{"compound": "Ga₂Al₃P₅", "space_group": "Cm", "method": "DFT-PBEsol", "average distance from the P site to its 4 nearest neighbors [angstrom]": 2.364}
{"compound": "In₂SSe₂", "space_group": "Cm", "method": "SevenNet-0+D3(BJ) (machine-learned potential)", "V/N [Å³ per atom]": 27.5}
{"compound": "BaLaCuS₄", "space_group": "I4mm", "method": "DFT-PBEsol", "bulk elastic modulus [GPa]": 76}
{"compound": "SrCaP", "space_group": "P2/m", "method": "DFT (LDA)", "DOS within ~0.4 eV of EF [states/eV per atom]": 0.549}
{"compound": "SrIrRhO6", "space_group": "P312", "method": "DFT-PBEsol", "heat of formation [eV/atom]": -1.31}
{"compound": "CaCdOSe", "space_group": "P63mc", "method": "r2SCAN+rVV10", "heat of formation [eV/atom]": -1.85}
{"compound": "CoAl₄As₄Se", "space_group": "R3m", "method": "PET-OMat-S (machine-learned potential)", "remark": "without LO-TO splitting", "highest Γ-point phonon frequency [1/cm]": 363}
{"compound": "CuRh₂Pt", "space_group": "I4̄m2", "method": "TM", "DOS within ~0.2 eV of EF [states/eV per atom]": 0.879, "Fermi velocity averaged over the Fermi surface [10⁵ m/s]": 3.160}
{"compound": "Mg₃AlGaO₆", "space_group": "R3m", "method": "DFT-PBEsol", "εs": 11.6}
{"compound": "Sr₂STe", "space_group": "R3̄m", "method": "LAK", "V/N [Å³ per atom]": 33.2}
{"compound": "Ca2AuN", "space_group": "R-3m", "method": "DFT-PBEsol", "bulk elastic modulus [GPa]": 62}
{"compound": "Al₆MoWCo₄", "space_group": "I4/mmm", "method": "DFT-PBEsol", "magnetic moment per atom [Bohr magnetons per atom]": 0.00}
{"compound": "B₃PAsSb", "space_group": "P3m1", "system": "(0001) plane strained biaxially by -1.5%", "method": "DFT-PBEsol", "V/N [Å³ per atom]": 13.9}
{"compound": "zinc metagermanate ilmenite", "method": "PET-OMat-S+D3(BJ) (machine-learned potential)", "V/N [Å³ per atom]": 10.1}
{"compound": "BaMg₂InGa", "space_group": "I4mm", "method": "OFR2", "heat of formation [eV/atom]": -0.38}
{"compound": "Zn₂BiSbO₆", "space_group": "R3̄", "method": "SevenNet-0 (machine-learned potential)", "stiffness matrix element C44 [GPa]": 44.57, "polycrystalline Poisson's ratio ν (Hill average)": 0.351, "polycrystalline longitudinal elastic wave velocity vl [km s⁻¹]": 5.206, "polycrystalline shear wave velocity [km s⁻¹]": 2.496, "θD from elastic constants [K]": 350.9}
{"compound": "MgZr₃N", "space_group": "Pmmm", "method": "DFT-r2SCAN", "remark": "without LO-TO splitting", "highest Γ-point phonon frequency [1/cm]": 564}
{"compound": "In₃TaS₄", "space_group": "I4̄3m", "method": "DD-RSH-CAM", "calculated min. direct gap [eV]": 2.874}
{"compound": "gallium phosphide (GaP)", "space_group": "P6̄m2", "method": "DFT-r2SCAN", "DOS within ~0.2 eV of EF [states/eV per atom]": 0.356, "Fermi velocity averaged over the Fermi surface [10⁵ m/s]": 11.22, "energy difference ΔE with respect to the zincblende phase [meV atom⁻¹]": 665.0}
{"compound": "LaZrBiO₆", "space_group": "P312", "system": "lattice fixed to that of LaZrSbO₆", "method": "DFT-r2SCAN", "remark": "without LO-TO splitting", "highest Γ-point phonon frequency [1/cm]": 659}
{"compound": "CuAgCoBr₄", "space_group": "I4̄", "method": "DFT-HSE06", "calculated Eg [eV]": 3.09}
{"compound": "NbZr₂C", "space_group": "Cmcm", "system": "(010) plane strained biaxially by +2%", "method": "DFT-r2SCAN", "V/N [Å³ per atom]": 17.2}
{"compound": "Zr₄Pd₄Li₃Ag", "space_group": "Imm2", "method": "r2SCAN+SOC", "remark": "doubtful: it includes the strain energy of another functional's geometry", "excess enthalpy over a mechanical mixture of I4mm ZrPdAg and I4mm ZrPdLi [meV atom⁻¹]": -11.82}
{"compound": "Mg₂Si₃", "space_group": "Pnnm", "method": "rev-vdW-DF2", "remark": "doubtful: the cell isn't fully relaxed", "heat of formation [eV/atom]": 0.32}